Calculated properties

With LDA, we obtain for the barium silver zirconium telluride BaAg2ZrTe4 (space group Cmm2) (remark: doubtful: it includes the strain energy of another functional's geometry) a formation energy of -0.63 eV per atom.
Calculations on TiSiC2 (space group R3m) with PET-OMat-S (machine-learned potential) (remark: without LO-TO splitting) yield a highest zone-center phonon of 734 cm⁻¹.
With PET-MAD-S 1.6 (machine-learned potential), we obtain for K2Na3Br5 (space group I4/mmm) a shear modulus (Hill average) of 10.94 GPa, a Young's modulus (Hill average) of 27.50 GPa, an elastic constant C11 of 32.45 GPa, an elastic constant C12 of 15.94 GPa, an elastic constant C13 of 6.89 GPa and an elastic constant C33 of 45.01 GPa.
Calculations on CoAs2 (space group P21/c) (+1.5% shear strain between [010] and [001]) with PBEsol yield an energy relative to the unstrained cell of 1.316 meV/atom and a shear stress of 1.875 GPa.
Calculations on the zinc tin oxide ZnSnO3 (space group C2/m) (at 3 GPa) with rigid-ion Morse (force field) yield a volume of 11.9 Å³ per atom.
Calculations on the tungsten rhenium oxide WReO6 (space group P4/mmm) (at 12 GPa) with PBEsol yield a density of states within about 0.2 eV of the Fermi level of 0.156 states/eV per atom.
With PBE+D3, we obtain for ordered In0.5Ga0.5S (space group P-6m2) (-3.6% uniaxial strain along [0001]) a calculated band gap of 0.75 eV.
Calculations on MnZnPI (space group Cm) (+2.25% biaxial strain in the (010) plane, other dimensions held) with PBE yield a magnetic moment of 0.00 μB per atom.
Calculations on the tantalum niobium tungsten carbide Ta2Nb2WC5 (space group R-3m) with PET-MAD-S 1.6 (machine-learned potential) yield an elastic constant C44 of 195.7 GPa, a Poisson's ratio (Hill average) of 0.273, a longitudinal speed of sound in a polycrystal of 6.052 km/s, a transverse speed of sound in a polycrystal of 3.380 km/s and an elastic Debye temperature of 503.1 K.
Calculations on α-Sn2P2O7 (space group P21/c) (-1.5% biaxial strain in the (001) plane, other dimensions held) with MACE-MPA-0 (machine-learned potential) yield an energy relative to the unstrained cell of 1.564 meV/atom and a mean in-plane stress, positive in tension of -1.007 GPa.
With PBEsol, we obtain for cubic BaTiO3 an electron effective mass of 0.56 electron masses. Measurements on BaTiO3 (P4mm) find an electron mass of 6.5 m_e (n-type).
Calculations on NaO (space group P42/mmc) with PBE yield a density of 1.953 g/cm³, a mean distance to the nearest neighbour of 2.133 Å, a lattice constant a of 4.074 Å, a lattice constant c of 3.995 Å and a mean distance from the Na site to its 4 nearest neighbours of 2.269 Å. As measured, NaO (P-62m) has a density of 2.61 g/cm³.